Simulation summary

Crystal & Functional & Remark & Thermochemical threshold energy at 0 K [eV] \\
\hline
the gas-phase ion-pair formation e⁻ + IrCl(OH) → Ir(OH)⁺ + Cl⁻ + e⁻ & B2GP-PLYP-D3(BJ)//ωB97X-D3(BJ) & not checked against measurements & 9.17 \\
gas-phase ion-pair formation e⁻ + IrCp(OH2) → IrCp⁻ + H2O⁺ + e⁻ & PBE0-D3(BJ)//ωB97X-D3(BJ) & not checked against measurements; a ground state's spin is unsure & 12.18 \\
gas-phase dissociative ionization e⁻ + Pt(allyl)2 → Pt(allyl) + allyl⁺ + 2 e⁻ & B2GP-PLYP-D3(BJ)//ωB97X-D3(BJ) & not checked against measurements & 12.15 \\
the gas-phase ion-pair formation e⁻ + RuI2(CO) → RuI(CO)⁺ + I⁻ + e⁻ & B2GP-PLYP-D3(BJ)//ωB97X-D3(BJ) & not checked against measurements & 7.69 \\